Calculated properties

Within HSE06, the point defect W_i in ferroelectric lithium niobate [R3c, No. 161] (remark: a lower state may be missing; spin-orbit coupling matters here, and is left out; less sure for a partly filled d or f shell; a charge may not be stable; the host's gap is unsure; this method missed its lab check) is found to have a trap level Et − Ev (0/+) of 4.24 eV and a trap depth Ec − Et (0/+) of 0.99 eV.
substitutional Ti on the Mo site next to Se vacancy in freestanding 2H-MoSe2 monolayer was studied in rev-vdW-DF2 (remark: such values missed their lab check), where its trap level Et − Ev (0/+) equals -0.16 eV, its trap depth Ec − Et (0/+) equals 1.65 eV, its absolute (+1/0) transition level (vacuum level = 0) equals -5.69 eV, its trap level Et − Ev (-/0) equals 0.59 eV, its trap depth Ec − Et (-/0) equals 0.90 eV and its absolute (0/-1) transition level (vacuum level = 0) equals -4.94 eV.
Within HISS, the point defect O_i in α-alumina (net spin 1 μB at charge -1 and 0 μB at charge -2) (remark: one charge is never the lowest (negative U); this method missed its lab check) is found to have a trap level Et − Ev (2-/-) of 4.32 eV and a trap depth Ec − Et (2-/-) of 5.13 eV.
Within r²SCAN, N on O's site in amorphous In-Ga-Zn oxide (In:Ga:Zn = 2:3:1) (at an O site originally bonded to Ga at 1.98 Å, In at 2.14 Å, In at 2.20 Å, In at 2.28 Å) (remark: a learned potential made the glass; not checked against measurements, and a related check on crystals missed; one site in one model) is found to have a trap level Et − Ev (-/+) of 0.69 eV.
The point defect Va_Si in zinc-blende Si0.5Ge0.5 [F-43m, No. 216] (an ordered alloy, net spin 2 μB at charge 0 and 3 μB at charge -1, in a metastable form at charge 0) was studied in r²SCAN (remark: the spin is unsure; this method missed its lab check), where its trap level Et − Ev (-/0) equals 0.22 eV and its trap depth Ec − Et (-/0) equals 0.55 eV.
Within DD-RSH-CAM, the point defect H_P in zinc-blende indium phosphide [F-43m, No. 216] is found to have a trap level Et − Ev (0/2+) of 0.69 eV and a trap depth Ec − Et (0/2+) of 0.76 eV.
C on S's site in free-standing monolayer GeS (puckered) was studied in r2SCAN+rVV10 (remark: such values missed their lab check), where its trap level Et − Ev (2-/-) equals 2.27 eV, its trap depth Ec − Et (2-/-) equals -0.29 eV and its absolute (-1/-2) transition level (vacuum level = 0) equals -3.07 eV.
S_Pt defect in a free-standing 1T-PtS2 monolayer was studied in HSE06 (remark: such values missed their lab check), where its trap level Et − Ev (0/+) equals 0.84 eV, its trap depth Ec − Et (0/+) equals 1.84 eV and its absolute (+1/0) transition level (vacuum level = 0) equals -6.17 eV.